Computed values

- amorphous Al₂O₃ with 7.2 OH per 100 Å² of surface, tetrakis(dimethylamido)hafnium adsorbed on a full inhibitor layer of ethanol (bound by EtOH + OH* → C2H5O* + H2O; 5.4 per nm²), less one molecule per cell,, 1.11 nm² surface unit cell, gas-phase pressure of 10 Pa: transition-state theory on ωB97M-V//r2SCAN+rVV10 (remark: not checked against measurements; one patch of a glass that a learned potential made; the slab has a lower form; with estimated vibrations) log10 of the equilibrium fractional coverage by the intact molecule, ignoring reactions (250 °C) -6.5
- a-Si₃N₄ surface bearing 4.3 NH₂ groups and 4.3 NH groups per nm², tetraisopropoxohafnium adsorbed on a full inhibitor layer of acetic acid (bound by AcOH + NH2* → C2H3O2* + NH3; 4.3 per nm²), 1.16 nm² surface unit cell, gas-phase pressure of 10 Pa: transition-state theory on ωB97M-V//r2SCAN+rVV10 (remark: not checked against measurements; crowded by its periodic images; one patch of a glass that a learned potential made; the slab has a lower form; with estimated vibrations) log10 of the equilibrium fractional coverage by the intact molecule, ignoring reactions (250 °C) -7.5
- amorphous SiO₂ with 4.1 OH per 100 Å² of surface, tetrakis(dimethylamido)zirconium adsorbed on a full inhibitor layer of acetic acid (bound by AcOH + OH* → C2H3O2* + H2O; 3.4 per nm²), less one molecule per cell,, 1.45 nm² surface unit cell, gas-phase pressure of 10 Pa: transition-state theory on HSE06-D3(BJ)//r2SCAN+rVV10 (remark: not checked against measurements; one patch of a glass that a learned potential made; the slab has a lower form; with estimated vibrations) log10 of the equilibrium fractional coverage by the intact molecule, ignoring reactions (250 °C) -10.4
- bare (111) face of copper, (cyclopentadienyl)tris(dimethylamido)hafnium adsorbed on a full inhibitor layer of HCOOH (bound by HCOOH → CHO2* + ½ H2; 6.7 per nm²), 1.48 nm² surface unit cell, gas-phase pressure of 10 Pa: transition-state theory on r2SCAN+rVV10 (remark: not checked against measurements; with estimated vibrations) log10 of the equilibrium fractional coverage by the intact molecule, ignoring reactions (250 °C) -7.0
- amorphous TiO₂ with 4.1 OH per 100 Å² of surface, MoCl5 adsorbed on a full inhibitor layer of aniline (bound by aniline + OH* → C6H6N* + H2O; 2.7 per nm²), less one molecule per cell,, 1.46 nm² surface unit cell, gas-phase pressure of 10 Pa: transition-state theory on HSE06-D3(BJ)//r2SCAN+rVV10 (remark: not checked against measurements; one patch of a glass that a learned potential made; with estimated vibrations) log10 of the equilibrium fractional coverage by the intact molecule, ignoring reactions (400 °C) -0.3
- clean (100) surface of TiN, MoO2Cl2 adsorbed on a full inhibitor layer of bis(dimethylamino)dimethylsilane (bound by SiMe2(NMe2)2 → SiC4H12N* + C2H6N*; 1.1 per nm²), 1.78 nm² surface unit cell, gas-phase pressure of 10 Pa: transition-state theory on r2SCAN+rVV10 (remark: not checked against measurements; with estimated vibrations) log10 of the equilibrium fractional coverage by the intact molecule, ignoring reactions (400 °C) 0.0
- bare (110) face of tungsten, MoCl5 adsorbed on a full inhibitor layer of 1-hexyne (bound by BuCCH → C6H9* + ½ H2; 5.4 per nm²), 1.48 nm² surface unit cell, gas-phase pressure of 10 Pa: transition-state theory on r2SCAN+rVV10 (remark: not checked against measurements; the adsorbed precursor is ionized, so this holds only at about one per cell; with estimated vibrations) log10 of the equilibrium fractional coverage by the intact molecule, ignoring reactions (400 °C) -4.7
- bare (0001) face of ruthenium, tetrakis(tert-butoxo)hafnium adsorbed on a full inhibitor layer of bis(dimethylamino)dimethylsilane (bound by SiMe2(NMe2)2 → SiC6H17N2* + ½ H2; 1.9 per nm²), 1.57 nm² surface unit cell, gas-phase pressure of 10 Pa: transition-state theory on rev-vdW-DF2//r2SCAN+rVV10 (remark: not checked against measurements; with estimated vibrations) log10 of the equilibrium fractional coverage by the intact molecule, ignoring reactions (250 °C) -10.6
- bare (110) face of molybdenum, MoO2Cl2 adsorbed on a full inhibitor layer of 1,3-dimethylimidazol-2-ylidene (bound by IMe → C5H7N2* + ½ H2; 2.6 per nm²), 1.54 nm² surface unit cell, gas-phase pressure of 10 Pa: transition-state theory on r2SCAN+rVV10 (remark: not checked against measurements; the inhibitors move aside, over an unknown barrier; with estimated vibrations) log10 of the equilibrium fractional coverage by the intact molecule, ignoring reactions (400 °C) -1.4
- hydroxylated m-ZrO₂(-111) with 4.5 bridging OH/nm², tetrakis(dimethylamido)molybdenum adsorbed, 1.33 nm² surface unit cell, gas-phase pressure of 10 Pa: transition-state theory on optB88-vdW//r2SCAN+rVV10 (remark: not checked against measurements; includes a rearrangement of the surface) log10 of the equilibrium fractional coverage by the intact molecule, ignoring reactions (250 °C) -6.6
- bare TiSi₂ (C54) (001), tricarbonyl(cycloheptatriene)molybdenum adsorbed, 1.57 nm² surface unit cell, gas-phase pressure of 10 Pa: transition-state theory on rev-vdW-DF2//r2SCAN+rVV10 (remark: not checked against measurements; a lower, reacted state exists; includes a rearrangement of the surface; the adsorbed molecule has a nearly broken bond; the slab has a lower form) log10 of the equilibrium fractional coverage by the intact molecule, ignoring reactions (250 °C) 0.0
- amorphous HfO₂ with 6.7 OH per 100 Å² of surface, MoCl5 adsorbed on a full inhibitor layer of acetic acid (bound by AcOH + OH* → C2H3O2* + H2O; 6.7 per nm²), 1.19 nm² surface unit cell, gas-phase pressure of 10 Pa: transition-state theory on optB88-vdW//r2SCAN+rVV10 (remark: not checked against measurements; one patch of a glass that a learned potential made; with estimated vibrations) log10 of the equilibrium fractional coverage by the intact molecule, ignoring reactions (400 °C) -5.1